DFT results

With HSE12s, we obtain for a (11-20) surface slab of Zr2WVC4 (thickness ≈ 8 Å, Hf substituted for the outermost Zr) a work function of 3.69 eV. Calculations on the (100) surface of Pd3Au3Cu2 (space group Immm) (5.9 Å film) with r2SCAN meta-GGA yield a work function of 4.99 eV. Calculations on Sc2InS(11-20) surface (space group #160) (d_slab = 3.5 Å) with DFT (PBEsol) yield a work function of 3.43 eV. With r2SCAN meta-GGA, we obtain for Mg3Ag2Ga9(100) surface (space group #12) (d_slab = 12.0 Å) a work function of 4.01 eV. Calculations on the (001) surface of AuIn3 (space group Pmmn) (18.1 Å film) with r2SCAN+D3(BJ)-ATM+SOC yield a work function of 3.99 eV. Calculations on Ba2CoN2(010) surface (space group #12) (d_slab = 5.6 Å) with DFT (PBEsol) yield a work function of 2.26 eV. With DFT (PBEsol), we obtain for Hf2TiIrO8(100) surface (space group #35) (d_slab = 10.0 Å) (remark: doubtful) a work function of 6.17 eV. Calculations on La4Sn2O(100) surface (space group #139) (d_slab = 4.8 Å) with DFT (PBEsol) yield a work function of 2.81 eV. Calculations on Sc3RuAg2(110) surface (space group #123) (d_slab = 4.6 Å) with DFT (PBEsol) yield a work function of 3.58 eV. Calculations on a (110) film of RhCu4Al5 (about 9 Å thick ({310} on the underlying cubic axes), with Ag for the outermost Cu) with MGGAC yield a work function of 4.17 eV. With DFT-LDA, we obtain for Ir3Zn7(100) surface (space group #12) (d_slab = 13.3 Å) a work function of 4.33 eV. With HSE06+D3(BJ), we obtain for a free-standing 2D crystal of HfTiSe2Te2 (space group #8) (layer count 1) a work function of 4.92 eV. With MGGAC, we obtain for Ta2MoFe(110) surface (space group #225) (d_slab = 8.8 Å) a work function of 4.80 eV. With r2SCAN meta-GGA, we obtain for the (11-20) surface of InAu2Sb (space group P-6m2) (4.3 Å film) a work function of 4.44 eV. Calculations on the (110) surface of PdCuZnAl (space group P4mm) (10.7 Å film) with DFT-LDA yield a work function of 4.80 eV. Calculations on SnTe3(110) surface (space group #129) (d_slab = 9.3 Å) with r2SCAN meta-GGA (remark: doubtful) yield a work function of 4.46 eV. Calculations on Hf2ZrC2N(11-20) surface (space group #164) (d_slab = 6.5 Å) with DFT (PBEsol) yield a work function of 3.31 eV. Calculations on a (101) film of Sc3Ru2Pt (about 12 Å thick ({310} on the underlying cubic axes), with Co for the outermost Ru) with HSE06 hybrid DFT (remark: doubtful: the result may owe much to the strain of another method's geometry) yield a work function of 3.34 eV. With HISS, we obtain for PdAg8(100) surface (space group #139) (d_slab = 8.6 Å) a work function of 3.99 eV. With DFT (PBEsol), we obtain for a (110) surface slab of NbMo (ca. 9 Å thick) a work function of 4.50 eV. Calculations on LaAu2Ag2(100) surface (space group #139) (d_slab = 4.0 Å) with HSE06 hybrid DFT yield a work function of 3.97 eV. Calculations on MoRh2(001) surface (space group #62) (d_slab = 8.2 Å) with HSE06 hybrid DFT yield a work function of 4.21 eV. With SCAN+rVV10, we obtain for PdAg2(001) surface (space group #139) (d_slab = 11.8 Å) a work function of 4.48 eV. Calculations on SrCa5Zn4(110) surface (space group #123) (d_slab = 10.4 Å) with DFT (PBEsol) yield a work function of 2.96 eV. With HSE12, we obtain for a (100) surface slab of ScHfSn (approximately 8 Å in thickness, {110}-oriented with respect to the parent tetragonal axes) a work function of 3.86 eV. With DFT (PBEsol), we obtain for the (010) surface of Mg3Zn9Al2 (space group Immm) (9.5 Å film) a work function of 4.29 eV. With DFT-LDA, we obtain for a (10-10) surface slab of Sc3Pt2 (thickness ≈ 12 Å, Ag substituted for the outermost Pt) a work function of 4.03 eV. With HSE06 hybrid DFT, we obtain for a (001) surface slab of RhSb (thickness ≈ 10 Å, Bi substituted for the outermost Sb) a work function of 4.34 eV. Calculations on MoCoP(100) surface (space group #62) (d_slab = 11.5 Å) with TASK yield a work function of 4.70 eV. With BEEF-vdW, we obtain for Ti3Ru(110) surface (space group #225) (d_slab = 4.4 Å) (remark: doubtful) a work function of 4.22 eV. Calculations on SrNi4P2(110) surface (space group #65) (d_slab = 14.9 Å) with r2SCAN meta-GGA yield a work function of 4.49 eV. With r2SCAN meta-GGA, we obtain for a (10-10) surface slab of Pd6Sn2Si (around 12 Å in thickness, indices relative to the ordered structure's axes, outermost Pd exchanged for Ni) a work function of 4.62 eV.